Calculated properties

crystal  case  functional  remark  ⁶⁷Zn isotropic hf coupling [MHz]  principal ⁶⁷Zn HFCC (smallest in magnitude) [MHz]  zinc-67 principal hyperfine parameter A of intermediate magnitude [MHz]  ⁶⁷Zn hyperfine tensor eigenvalue of greatest magnitude [MHz]
non-crystalline InGaZnO4  Zn atom (neighbours O at 1.90, 1.91, 1.99 and 2.03 Å; nearest metal Zn at 2.86 Å; 4.37 Å from the defect) at an O vacancy holding two H (charge +1; as two H on metals; the missing O was bonded to 3 In and 1 Zn; nearest metals Zn at 1.7 Å, In at 2.3 Å, In at 2.3 Å, In at 2.5 Å and Zn at 3.0 Å)  HSE06 on r²SCAN geometries  a learned potential made the glass; the structure isn't a minimum in HSE06; the isotropic part lacks core polarization; this form is never the stable one in HSE06  5.2  4.4  4.6  6.6
a-GaZnO (Ga:Zn = 1:1)  Zn atom (neighbours O at 1.88, 1.99 and 2.38 Å; nearest metal Ga at 3.11 Å; 1.89 Å from the defect) with the most spin in its sphere at an O vacancy (charge +1; the missing O was bonded to 1 Ga and 3 Zn; nearest metals Zn at 1.9 Å, Zn at 2.0 Å, Zn at 2.1 Å, Ga at 2.1 Å and Ga at 3.2 Å)  HSE06 on r²SCAN geometries  not checked against measurements; a learned potential made the glass; the isotropic part lacks core polarization; this form is never the stable one in HSE06  372  362  364  389
a-GaZnO (Ga:Zn = 1:2)  Zn atom (neighbours O at 1.93, 1.95 and 2.00 Å; H at 1.69 Å; nearest metal Zn at 3.02 Å; 1.69 Å from the defect) at interstitial H (charge 0; as H on metal; nearest metals Zn at 1.6 Å, Zn at 1.7 Å, Ga at 2.6 Å, Zn at 2.7 Å and Zn at 2.9 Å)  DFT (r2SCAN)  a learned potential made the glass; the structure isn't a minimum in HSE06; the isotropic part lacks core polarization; this form is never the stable one in HSE06  -17.6  -7.8  -19.1  -26.0
amorphous In-Ga-Zn oxide (In:Ga:Zn = 1:3:6)  Zn atom (neighbours O at 1.95, 1.97, 2.03 and 2.12 Å; H at 2.11 Å; nearest metal Zn at 2.91 Å; 2.11 Å from the defect) at interstitial H (charge 0; as H on metal; nearest metals Zn at 1.8 Å, Zn at 1.8 Å, Zn at 2.1 Å, Zn at 2.4 Å and Ga at 3.0 Å)  DFT (r2SCAN)  a learned potential made the glass; the structure isn't a minimum in HSE06; the isotropic part lacks core polarization; this form is never the stable one in HSE06  -9.8  -6.8  -10.2  -12.3
a-GaZnO (Ga:Zn = 1:5)  Zn atom (neighbours O at 1.86, 1.93 and 1.96 Å; nearest metal Ga at 2.52 Å; 2.68 Å from the defect) at an O vacancy holding one H (charge 0; as H on metal; the missing O was bonded to 1 Ga and 3 Zn; nearest metals Ga at 1.7 Å, Zn at 2.2 Å, Zn at 2.3 Å, Zn at 2.7 Å and Zn at 3.3 Å)  LAK on r²SCAN geometries  not checked against measurements; a learned potential made the glass; it may ionize in a larger cell; the isotropic part lacks core polarization; this form is never the stable one in HSE06  121  106  110  146